First-principles data

SrLu2H4O2 (P-3m1)
functional: G₀W₀@r2SCAN
G₀W₀ onset energy for fast impact ionization by hot electrons: 7.8 eV
calculated G₀W₀ QP energy gap taken as input to the ionization rates: 3.58 eV
onset energy of fast impact ionization for holes (G0W0): 16.4 eV
G0W0 electron lifetime at 15 eV above the CBM: 0.79 fs

Fe₂Se₃S (#7)
functional: G₀W₀@r2SCAN
G₀W₀ onset energy for fast impact ionization by hot electrons: 2.3 eV
onset energy of fast impact ionization for holes (G0W0): 2.8 eV
G0W0 electron lifetime at 15 eV above the CBM: 0.52 fs
calculated G₀W₀ QP energy gap taken as input to the ionization rates: 1.00 eV